Calculated properties

Q: What does rev-vdW-DF2 give for Al(C2H5)3 on Al-terminated RuAl(100) with 7.4 preadsorbed CO per nm² (supercell area of 1.07 nm²) (remark: this method missed its lab check on clean surfaces; the layer rearranges into a lower form than its reference)?
A: The binding energy to the surface (negative if bound) is -1.19 eV.

Q: What does r²SCAN+rVV10//rev-vdW-DF2 give for atomic Cl adsorbed on Al/Ni-terminated NiAl(110) precovered with 5.3 C2H5 per nm² (supercell area of 0.94 nm²) (remark: the same calculation in rev-vdW-DF2 missed its lab check on clean surfaces; the layer rearranges into a lower form than its reference)?
A: The binding energy to the surface (negative if bound) is -3.51 eV and the adsorption energy penalty vs. the clean surface (positive = weaker binding) is -0.06 eV.

Q: What does r²SCAN+rVV10 give for HOAc on an otherwise adsorbate-free Ru(10-10) facet (molecularly adsorbed at 1.09 per nm²) (remark: this method missed its lab check)?
A: The ΔE_ads (negative means binding) is -1.34 eV.

Task: estimate the HSE06-D3//r²SCAN+rVV10 result for B2H6 on GaN(0001) with 75% of top Ga sites capped by OH and 25% by H2O (molecularly adsorbed at 0.95 per nm²) (remark: not checked against measurements; the slab has an unscreened polarization field; the surface is metastable, as it has a lower form; at best metastable, as a reacted form is lower in r2SCAN+rVV10).
Answer: ΔE_ads (negative means binding) -0.32 eV